Relaxed structures from a DFT study of Si on Ga's site at the As core of the perfect 60° dislocation in GaAs (F-43m)

They can include metastable forms and reference structures, such as a clean host or a free molecule. Learned potentials proposed many of the starting structures, and made any amorphous part.

The defect in the dipole's cell (As288Ga287Si, charge +1), relaxed in r2SCAN:
576
Lattice="18.9511 -19.7375 -0.8986 22.6495 19.7375 0.508 0 0 16.0337" pbc="T T T"
As 24.823 -0.435 -0.234
As 23.021 -3.71 0.014
Ga 18.344 -2.894 0.004
Ga 25.326 -2.871 0.011
Ga 23.184 -6.173 0.142
As 16.113 -3.764 0.149
As 20.639 -16.859 0.216
Ga 23.012 -16.019 0.212
As 23.182 -13.555 0.238
Ga 25.542 -12.759 0.248
As 25.604 -10.272 0.227
Ga 20.927 -9.454 0.227
As 20.878 -6.994 0.171
As 27.96 -6.923 0.2
Ga 16.281 -6.203 0.243
As 30.341 -3.439 0.185
Ga 16.12 -16.038 0.275
As 16.273 -13.584 0.336
Ga 18.576 -12.743 0.273
As 18.624 -10.288 0.277
Ga 27.952 -9.442 0.259
Ga 30.303 -5.996 0.266
As 11.251 -0.594 0.318
Ga 14.073 -9.492 0.404
As 14.027 -7.071 0.424
As 11.785 -10.288 0.525
Ga 11.694 -3.023 0.457
Ga 32.881 -2.742 0.494
Ga 9.49 -6.353 0.647
As 7.176 -7.036 0.739
As 40.431 -0.439 0.67
As 33.503 -0.319 0.739
Ga 35.915 0.443 0.698
As 9.501 -3.959 0.779
As 36.458 2.867 0.844
Ga 5.17 -2.86 0.895
Ga 32.136 3.971 1.011
Ga 34.442 7.043 0.97
As 5.704 -0.44 1.088
Ga 8.107 0.333 1.111
Ga 1.2 0.442 1.057
As 8.775 2.736 1.132
As 29.9 3.112 1.145
As 32.129 6.36 1.066
Ga 11.3 3.351 1.205
As 11.309 5.939 1.199
Ga 27.563 7.08 1.243
Ga 29.82 10.289 1.174
Ga 13.634 6.891 1.304
As 13.651 9.419 1.257
As 27.527 9.501 1.263
Ga 15.996 10.254 1.339
As 16.064 12.745 1.349
Ga 25.332 13.585 1.349
As 14.399 -0.651 1.443
As 16.219 2.774 1.435
Ga 25.444 3.743 1.409
As 18.389 6.126 1.395
As 25.314 6.189 1.352
Ga 20.699 6.967 1.395
As 20.663 9.43 1.373
Ga 22.969 10.273 1.351
As 23.028 12.732 1.384
Ga 18.425 13.547 1.396
As 25.505 16.039 1.431
As 23.209 2.858 1.496
Ga 18.524 3.657 1.468
As 18.625 16.014 1.46
Ga 21 16.859 1.471
As 21.36 -0.445 1.745
Ga 16.595 0.307 1.681
Ga 23.617 0.419 1.725
As 28.276 -0.359 1.767
As 19.526 -3.72 2.036
Ga 21.8 -2.885 1.989
As 26.608 -3.658 2.059
Ga 28.953 -2.773 2.116
Ga 30.269 0.904 2.064
Ga 19.53 -16.023 2.229
Ga 22.032 -12.732 2.244
As 22.091 -10.268 2.233
Ga 24.42 -9.451 2.221
As 17.428 -7.021 2.248
As 24.39 -6.976 2.161
Ga 19.704 -6.174 2.169
Ga 26.718 -6.138 2.179
Ga 14.97 -2.905 2.16
As 17.197 -16.885 2.267
As 19.705 -13.565 2.27
As 29.119 -10.339 2.27
Ga 17.485 -9.466 2.288
As 31.478 -6.898 2.298
Ga 15.179 -12.735 2.357
As 15.202 -10.301 2.393
Ga 12.872 -6.271 2.438
Ga 33.856 -6.13 2.448
As 12.784 -3.859 2.443
As 34.019 -3.644 2.503
Ga 10.638 -9.523 2.553
As 10.616 -7.123 2.622
Ga 36.457 -2.867 2.571
As 36.973 -0.435 2.691
Ga 39.355 0.418 2.684
Ga 6.077 -6.208 2.767
Ga 8.466 -3.09 2.826
Ga 32.57 0.73 2.787
As 6.166 -3.775 2.871
Ga 35.459 3.789 2.868
As 33.168 3.086 2.984
As 35.536 6.212 2.953
As 9.068 -0.728 3.118
As 2.275 -0.415 3.056
Ga 4.649 0.44 3.094
As 5.191 2.867 3.111
Ga 7.629 3.625 3.143
Ga 30.994 7.116 3.094
As 12.659 2.647 3.237
Ga 28.759 3.905 3.167
As 7.751 6.111 3.152
As 28.716 6.313 3.23
Ga 10.139 6.86 3.194
As 30.964 9.518 3.156
Ga 12.486 10.305 3.241
As 14.869 6.106 3.331
As 24.112 9.453 3.348
Ga 26.393 10.305 3.283
As 26.429 12.742 3.335
Ga 13.198 0.16 3.357
As 26.596 2.913 3.418
Ga 14.963 3.619 3.379
As 21.876 6.154 3.404
Ga 17.198 6.953 3.384
Ga 24.157 7.004 3.358
As 17.177 9.432 3.353
Ga 19.506 10.256 3.377
As 19.573 12.722 3.398
Ga 21.902 13.56 3.398
As 19.753 2.847 3.501
Ga 22.029 3.698 3.48
As 22.101 16.019 3.466
Ga 24.435 16.888 3.451
As 17.895 -0.462 3.718
Ga 20.151 0.402 3.707
Ga 27.045 0.497 3.719
As 24.825 -0.434 3.772
As 23.02 -3.709 4.022
Ga 18.349 -2.886 4.025
Ga 25.325 -2.871 4.019
As 16.126 -3.782 4.145
As 20.639 -16.859 4.225
Ga 23.013 -16.021 4.219
As 23.184 -13.556 4.245
As 25.605 -10.273 4.232
Ga 20.926 -9.453 4.236
As 20.877 -6.993 4.18
As 27.961 -6.927 4.203
Ga 23.183 -6.172 4.15
As 30.34 -3.439 4.192
Ga 16.119 -16.038 4.285
As 16.272 -13.584 4.347
Ga 25.546 -12.762 4.251
Ga 18.575 -12.743 4.282
As 18.623 -10.288 4.287
Ga 27.954 -9.448 4.258
Ga 16.278 -6.213 4.259
Ga 30.302 -5.997 4.27
Ga 14.068 -9.484 4.411
As 14.017 -7.063 4.422
As 11.181 -0.639 4.391
As 11.783 -10.287 4.535
Ga 11.653 -3.022 4.45
Ga 32.881 -2.742 4.501
As 7.165 -7.047 4.748
Ga 9.476 -6.367 4.652
As 40.432 -0.438 4.68
As 33.502 -0.319 4.747
Ga 35.914 0.443 4.706
As 9.479 -3.983 4.784
Ga 5.177 -2.856 4.9
As 36.457 2.867 4.852
Ga 32.135 3.971 5.02
Ga 34.441 7.044 4.979
As 5.726 -0.44 5.093
Ga 8.149 0.34 5.097
Ga 1.202 0.442 5.067
As 8.819 2.749 5.138
As 32.128 6.36 5.075
As 29.899 3.112 5.155
Ga 11.355 3.44 5.201
As 11.313 5.991 5.222
Ga 29.814 10.281 5.182
Ga 13.648 6.918 5.31
Ga 27.56 7.076 5.251
As 13.657 9.438 5.268
As 27.522 9.497 5.271
Ga 16.003 10.266 5.347
As 16.244 2.824 5.433
Ga 25.442 3.742 5.415
As 18.402 6.146 5.402
As 25.311 6.187 5.359
Ga 20.709 6.978 5.404
As 20.67 9.44 5.381
Ga 22.975 10.279 5.36
As 23.032 12.736 5.393
As 16.067 12.755 5.358
Ga 18.429 13.553 5.405
Ga 25.335 13.588 5.357
As 25.511 16.041 5.439
As 14.449 -0.564 5.538
As 23.206 2.858 5.501
Ga 18.547 3.68 5.479
As 18.628 16.018 5.47
Ga 21.003 16.861 5.482
As 21.37 -0.445 5.749
Ga 16.674 0.377 5.669
Ga 23.624 0.42 5.733
As 28.273 -0.359 5.778
As 19.532 -3.722 6.047
Ga 21.804 -2.884 5.999
As 26.608 -3.657 6.066
Ga 14.949 -2.934 6.11
Ga 28.953 -2.772 6.124
Ga 30.267 0.904 6.075
Ga 19.529 -16.022 6.237
Ga 22.032 -12.73 6.249
As 22.091 -10.267 6.24
Ga 24.421 -9.45 6.227
As 24.391 -6.975 6.168
Ga 19.705 -6.176 6.179
Ga 26.718 -6.138 6.184
As 17.196 -16.885 6.275
As 19.705 -13.564 6.278
As 29.118 -10.317 6.282
Ga 17.485 -9.468 6.3
As 17.429 -7.024 6.26
As 31.479 -6.888 6.307
Ga 15.177 -12.729 6.366
As 15.198 -10.294 6.401
Ga 12.875 -6.269 6.443
As 12.764 -3.855 6.432
Ga 33.858 -6.124 6.457
As 34.02 -3.639 6.512
Ga 10.638 -9.518 6.562
As 10.616 -7.118 6.63
Ga 36.457 -2.865 6.58
As 36.973 -0.433 6.699
Ga 39.355 0.419 6.693
Ga 6.078 -6.203 6.775
Ga 8.469 -3.083 6.827
Ga 32.57 0.729 6.796
As 6.169 -3.77 6.881
Ga 35.46 3.789 6.877
As 33.168 3.086 6.993
As 35.536 6.212 6.961
As 9.065 -0.716 7.146
As 2.283 -0.414 7.064
Ga 4.661 0.442 7.091
As 5.2 2.87 7.115
Ga 7.642 3.63 7.132
Ga 30.994 7.117 7.103
Ga 28.758 3.906 7.176
As 7.754 6.118 7.158
As 28.715 6.314 7.239
Ga 10.133 6.894 7.203
As 30.964 9.52 7.165
Ga 12.488 10.32 7.249
As 12.662 2.711 7.252
As 14.877 6.121 7.339
Ga 26.396 10.308 7.292
As 26.431 12.745 7.345
Ga 13.134 0.247 7.386
As 26.594 2.913 7.426
Ga 14.988 3.636 7.39
As 21.883 6.159 7.413
Ga 17.207 6.965 7.391
Ga 24.162 7.007 7.367
As 17.182 9.442 7.361
As 24.115 9.457 7.357
Ga 19.513 10.262 7.385
As 19.578 12.728 7.407
Ga 21.908 13.564 7.407
As 19.765 2.856 7.51
Ga 22.039 3.704 7.489
As 22.108 16.022 7.476
Ga 24.444 16.89 7.46
As 17.919 -0.449 7.715
Ga 20.174 0.411 7.711
Ga 27.041 0.497 7.731
As 24.82 -0.435 7.786
As 23.022 -3.709 8.033
Ga 18.348 -2.882 8.026
Ga 25.327 -2.871 8.029
As 16.112 -3.759 8.133
As 20.639 -16.859 8.23
Ga 23.012 -16.019 8.219
As 23.182 -13.554 8.25
As 25.604 -10.269 8.239
Ga 20.928 -9.453 8.245
As 20.878 -6.993 8.19
As 27.96 -6.915 8.212
Ga 23.185 -6.172 8.16
As 30.341 -3.436 8.201
Ga 16.119 -16.038 8.292
Ga 25.542 -12.757 8.254
Ga 18.576 -12.742 8.292
As 18.624 -10.287 8.298
Ga 27.949 -9.43 8.264
Ga 16.276 -6.199 8.261
Ga 30.304 -5.992 8.281
As 16.273 -13.583 8.353
Ga 14.068 -9.477 8.421
As 14.015 -7.051 8.433
Ga 11.66 -3.017 8.447
As 11.164 -0.641 8.433
As 11.785 -10.285 8.543
Ga 32.882 -2.741 8.51
Ga 9.478 -6.36 8.661
As 40.434 -0.437 8.687
Ga 35.915 0.443 8.715
As 7.168 -7.041 8.756
As 9.486 -3.971 8.79
As 33.503 -0.318 8.756
Ga 5.184 -2.849 8.91
As 36.458 2.868 8.861
Ga 32.136 3.972 9.029
Ga 34.442 7.045 8.987
As 5.722 -0.431 9.107
Ga 1.204 0.442 9.072
Ga 8.145 0.36 9.12
As 8.815 2.768 9.145
As 32.129 6.361 9.084
As 29.899 3.114 9.163
Ga 11.345 3.478 9.202
As 11.309 6.02 9.229
Ga 29.816 10.286 9.191
Ga 13.65 6.932 9.314
Ga 27.561 7.079 9.261
As 13.659 9.449 9.276
As 27.525 9.5 9.281
As 16.257 2.836 9.443
Ga 25.445 3.743 9.425
As 18.408 6.154 9.41
As 25.313 6.189 9.369
Ga 20.716 6.983 9.413
As 20.674 9.444 9.39
Ga 16.006 10.272 9.356
Ga 22.979 10.282 9.37
As 23.036 12.739 9.403
As 16.069 12.759 9.367
Ga 18.43 13.556 9.414
Ga 25.34 13.591 9.367
As 14.493 -0.558 9.472
As 23.209 2.859 9.511
Ga 18.561 3.69 9.487
As 18.628 16.02 9.478
As 25.518 16.044 9.451
Ga 21.004 16.863 9.489
Ga 16.709 0.393 9.662
Ga 23.616 0.42 9.749
As 21.355 -0.442 9.769
As 28.275 -0.358 9.786
Ga 21.802 -2.881 10.007
As 19.526 -3.717 10.052
As 26.61 -3.657 10.077
Ga 14.954 -2.928 10.12
Ga 28.954 -2.771 10.134
Ga 30.269 0.906 10.082
Ga 19.531 -16.023 10.244
As 22.094 -10.268 10.248
Ga 24.422 -9.451 10.236
As 24.393 -6.976 10.177
Ga 19.704 -6.173 10.187
Ga 26.72 -6.137 10.197
As 17.198 -16.885 10.282
As 19.707 -13.566 10.286
Ga 22.034 -12.732 10.257
As 29.112 -10.3 10.286
Ga 17.485 -9.459 10.308
As 17.424 -7.01 10.267
As 31.48 -6.888 10.317
Ga 15.18 -12.732 10.372
As 15.201 -10.296 10.405
As 12.76 -3.83 10.447
Ga 12.874 -6.257 10.457
Ga 33.859 -6.125 10.467
As 34.02 -3.64 10.522
Ga 10.642 -9.517 10.571
As 10.619 -7.114 10.636
Ga 36.457 -2.865 10.589
As 36.974 -0.434 10.708
Ga 39.356 0.418 10.7
Ga 6.093 -6.187 10.785
Ga 8.51 -3.05 10.838
Ga 32.57 0.73 10.804
As 6.199 -3.745 10.89
Ga 35.46 3.789 10.885
As 33.169 3.087 11.001
As 35.538 6.213 10.969
As 2.278 -0.413 11.074
Ga 4.651 0.448 11.101
As 5.188 2.875 11.121
Ga 7.621 3.639 11.133
Ga 30.996 7.119 11.111
As 9.079 -0.652 11.2
As 12.662 2.769 11.248
Ga 28.759 3.908 11.185
As 7.746 6.126 11.163
As 28.717 6.316 11.247
Ga 10.116 6.923 11.199
As 30.967 9.523 11.172
Ga 13.305 0.356 11.318
As 14.882 6.141 11.345
Ga 12.488 10.319 11.26
Ga 26.401 10.315 11.301
As 26.596 2.915 11.436
Ga 14.997 3.668 11.387
As 21.882 6.159 11.424
Ga 17.215 6.972 11.399
Ga 24.163 7.009 11.377
As 17.184 9.446 11.37
As 24.119 9.46 11.367
Ga 19.514 10.264 11.394
As 19.578 12.729 11.416
As 26.442 12.755 11.354
Ga 21.907 13.564 11.416
As 19.765 2.855 11.52
Ga 22.042 3.702 11.5
As 22.106 16.022 11.484
Ga 24.441 16.891 11.468
As 17.869 -0.45 11.75
Ga 20.145 0.408 11.735
Ga 27.045 0.498 11.738
As 24.824 -0.434 11.793
As 23.022 -3.71 12.039
Ga 18.353 -2.882 12.038
Ga 25.327 -2.871 12.037
As 16.11 -3.74 12.15
As 20.639 -16.859 12.241
Ga 23.012 -16.018 12.233
As 20.88 -6.995 12.195
As 27.961 -6.921 12.225
Ga 23.186 -6.173 12.167
As 30.341 -3.437 12.21
Ga 16.12 -16.038 12.3
As 23.183 -13.554 12.261
Ga 25.543 -12.757 12.267
Ga 18.577 -12.744 12.297
As 18.625 -10.289 12.302
As 25.604 -10.27 12.251
Ga 20.929 -9.455 12.251
Ga 27.95 -9.438 12.283
Ga 16.275 -6.192 12.276
Ga 30.303 -5.994 12.291
As 11.368 -0.629 12.347
As 16.274 -13.584 12.361
Ga 14.073 -9.485 12.425
As 14.021 -7.059 12.435
Ga 11.691 -3.083 12.52
Ga 32.882 -2.741 12.519
As 11.786 -10.285 12.551
Ga 9.49 -6.357 12.668
As 40.431 -0.439 12.696
Ga 35.915 0.443 12.723
As 7.175 -7.035 12.765
As 9.485 -3.961 12.808
As 33.503 -0.319 12.764
Ga 5.186 -2.85 12.917
As 36.458 2.867 12.869
Ga 32.137 3.972 13.037
Ga 34.443 7.045 12.996
As 5.718 -0.424 13.112
Ga 1.2 0.442 13.082
As 8.783 2.78 13.148
As 32.13 6.362 13.092
Ga 8.12 0.369 13.17
As 29.9 3.113 13.172
Ga 11.277 3.551 13.167
As 11.288 6.057 13.22
Ga 29.821 10.29 13.198
Ga 13.646 6.919 13.327
Ga 27.563 7.081 13.269
As 13.656 9.439 13.288
As 27.528 9.503 13.289
As 16.256 2.837 13.438
Ga 25.445 3.744 13.434
As 18.401 6.146 13.42
As 25.315 6.19 13.377
Ga 20.711 6.979 13.424
As 20.67 9.44 13.399
Ga 16.002 10.264 13.367
Ga 22.976 10.28 13.378
As 23.034 12.737 13.41
As 16.067 12.753 13.377
Ga 18.427 13.551 13.423
Ga 25.339 13.592 13.374
As 14.409 -0.53 13.533
As 23.209 2.859 13.522
Ga 18.569 3.686 13.501
As 18.627 16.016 13.487
As 25.518 16.046 13.455
Ga 21.001 16.861 13.498
Ga 16.689 0.418 13.729
As 21.361 -0.445 13.771
As 28.275 -0.359 13.794
Ga 23.619 0.42 13.752
Ga 21.804 -2.885 14.014
As 19.531 -3.723 14.059
As 26.609 -3.658 14.085
Ga 28.953 -2.772 14.143
Ga 30.269 0.905 14.091
Ga 24.421 -9.452 14.247
As 24.392 -6.977 14.187
Ga 19.706 -6.178 14.192
Ga 26.719 -6.138 14.206
Ga 14.956 -2.952 14.16
As 17.197 -16.885 14.291
Ga 19.531 -16.022 14.254
As 19.706 -13.565 14.294
Ga 22.033 -12.732 14.268
As 22.092 -10.268 14.258
As 29.115 -10.32 14.306
Ga 17.486 -9.466 14.312
As 17.429 -7.02 14.271
As 31.478 -6.893 14.326
Ga 15.18 -12.733 14.38
As 15.201 -10.298 14.414
Ga 12.888 -6.305 14.471
Ga 33.857 -6.128 14.476
As 12.788 -3.884 14.487
As 34.019 -3.642 14.53
Si 12.424 0.261 14.533
Ga 10.64 -9.52 14.579
As 10.619 -7.117 14.646
Ga 36.456 -2.866 14.597
As 36.973 -0.435 14.716
Ga 39.355 0.418 14.709
Ga 6.079 -6.207 14.794
Ga 32.571 0.73 14.813
As 6.165 -3.773 14.899
Ga 8.464 -3.091 14.859
Ga 35.461 3.789 14.893
As 33.169 3.086 15.01
As 35.538 6.211 14.977
As 2.276 -0.415 15.08
Ga 4.648 0.446 15.115
As 12.533 2.64 15.12
As 5.191 2.873 15.134
Ga 30.995 7.118 15.119
As 9.046 -0.727 15.176
Ga 7.624 3.643 15.159
Ga 28.759 3.907 15.193
As 7.746 6.125 15.18
Ga 10.126 6.89 15.24
As 30.966 9.522 15.181
As 28.717 6.315 15.255
Ga 12.486 10.313 15.273
Ga 26.396 10.307 15.309
As 26.596 2.914 15.444
Ga 14.972 3.536 15.4
As 14.834 6.046 15.355
As 21.88 6.155 15.432
Ga 17.178 6.92 15.411
Ga 24.16 7.005 15.385
As 17.164 9.409 15.378
As 24.114 9.454 15.375
Ga 19.498 10.243 15.403
As 19.569 12.713 15.423
As 26.431 12.743 15.362
Ga 21.9 13.556 15.423
As 19.762 2.848 15.533
Ga 22.037 3.699 15.51
As 22.102 16.016 15.491
Ga 24.438 16.887 15.474
Ga 20.152 0.402 15.731
Ga 27.043 0.497 15.745
As 17.888 -0.457 15.764
